Computed values

| Formula | Symmetry | System | Method | Result |
|---|---|---|---|---|
| orthorhombic AuPtCa2 | Amm2, #38 | (0 1 0) surface plane, film 7.8 angstroms in thickness | HSE06 | work function 3.02 eV |
| monoclinic BiAgBaSe3 | P21/m, #11 | (0 1 0) surface plane, film 8.5 angstroms in thickness | HSE06 | ionization potential 5.29 eV |
| tetragonal PdTi3Pt4Si2Ge2 | I4mm, #107 | - | r2SCAN | density 10.88 g/cm³; mean distance to the nearest neighbour 2.459 Å; lattice constant a 5.404 Å; lattice constant c 12.88 Å; mean distance from Pd to its nearest neighbour 2.303 Å; mean distance from Ti to its nearest neighbour 2.518 Å |
| IrSn2 | - | (311) film, about 8 Å thick | PBEsol | work function 4.60 eV |